- clean Rh(111) surface, reaction BuSH → SBu* + H* (by S-H scission; BuSH = butanethiol), 0.99 nm² cell: r2SCAN+rVV10 (remark: r2SCAN+rVV10's magnetism here may be an artefact) S-H distance at the transition state (a bond that the reaction breaks) 1.48 Å, lower bound on the transition state's imaginary frequency 98 cm-1, zero-point correction to the transition-state energy (relative to the separated reactants) -0.09 eV